compound, case, theory, remark, result
"cleavage of iodine from surface-bound NbI3, with NbI2 and I both staying adsorbed, on NbSi2(10-12) terminated by silicon", -, optB88-vdW//rev-vdW-DF2, the same calculation in rev-vdW-DF2 missed its lab check; the surface itself rearranges, E_a from the adsorbed reactant 0.25 eV
"amorphous mixed oxide of indium, gallium and zinc in the atomic proportions 2:3:1", "Ga atom (neighbours O at 1.79, 1.87 and 1.87 Å; H at 1.60 Å; nearest metal In at 3.04 Å; 1.6 Å from the defect) at an O vacancy holding one H (charge +1; as H on metal; the missing O was bonded to 2 In and 1 Ga; nearest metals Ga at 1.7 Å, In at 2.1 Å, In at 3.3 Å, In at 3.5 Å and Ga at 3.6 Å)", LAK on r²SCAN geometries, such values missed their lab check; a learned potential made the glass, ⁷¹Ga quadrupolar coupling constant C_Q -21.1 MHz; asymmetry parameter η of the electric field gradient tensor 0.76
vapor-phase conversion of SiF4 and Si2H6 into SiHF3 and SiH3SiH2F by exchange of ligands, -, CCSD(T)//ωB97X-D3(BJ), not checked against measurements, ΔH of reaction at 298 K 30.1 kJ/mol
O-site vacancy in a freestanding two-dimensional SnO monolayer, -, r²SCAN+rVV10 + spin-orbit coupling, such values missed their lab check, trap level E_t − E_v (+/0) 1.19 eV; trap depth E_c − E_t (+/0) 2.22 eV; absolute (+1/0) transition level (vacuum level = 0) -4.67 eV; trap level E_t − E_v (0/−) 2.96 eV; trap depth E_c − E_t (0/−) 0.45 eV; absolute (0/-1) transition level (vacuum level = 0) -2.90 eV
CH2ICO* → CHICO* + H* on Ru(0001), -, harmonic transition-state theory on r²SCAN+rVV10//rev-vdW-DF2, "the same calculation in rev-vdW-DF2 missed its lab check on barriers; only an estimate, as no saddle converged; a reactant or product has no intact minimum", log10 of the reverse reaction rate per site in s⁻¹ at unit coverages and 300 °C 5.8
amorphous SiO2 with 4.1 OH per nm², "reaction O-H* + SiH2(NEt2)2 → O-SiH(NEt2)2* + H2 (SiH2(NEt2)2 = bis(diethylamino)silane), 1.45 nm² cell, gas at 10 Pa", transition-state theory on rev-vdW-DF2//r²SCAN+rVV10, this method missed its lab check on sticking probabilities; one patch of a glass that a learned potential made; the adsorbed and transition states count from slightly different forms of the surface; the slab has a lower form; with estimated vibrations, "log10 of the net rate per site in s⁻¹ at 150 °C, ignoring competing reactions -7.8; log10 of the net rate per site in s⁻¹ at 250 °C, ignoring competing reactions -7.1; log10 of the net rate per site in s⁻¹ at 350 °C, ignoring competing reactions -6.6; log10 of the net rate per site in s⁻¹ at 450 °C, ignoring competing reactions -6.3"
hydroxyl-terminated beta-Ga2O3 (010) surface carrying 5.8 OH/nm² at terminal sites and 5.8 OH/nm² at bridging sites, "N atom (in C9H24HfN3; bonded to 2 C and Hf; one of 3 alike) of the adsorbed product of the step O-H* + Hf(NEtMe)4 → O-Hf(NEtMe)3* + HNEtMe, at a coverage of 0.73/nm²", r²SCAN on r²SCAN+rVV10 geometries, the product may have lower forms, Bader charge on N in the ground state -1.29 e; Bader charge of N with the core hole (hole charge included) -1.19 e; change in adsorbate Bader electron population from the ground state to the core-hole state (overestimates electron transfer) 0.13; spread of the N 1s initial-state shifts across like atoms (highest minus lowest) 0.14 eV
the reaction Al(C2H5)2* + TaCl5* → Al(C2H5)2Cl* + TaCl4* on Al-terminated Al3Ta(110), -, harmonic transition-state theory on RPBE//rev-vdW-DF2, -, "log10 of the forward rate coefficient in s⁻¹ per surface site at 200 °C, for unit coverages of the reactants 7.2; log10 of the forward rate coefficient in s⁻¹ per surface site at 300 °C, for unit coverages of the reactants 7.9; log10 of the forward rate coefficient in s⁻¹ per surface site at 400 °C, for unit coverages of the reactants 8.4"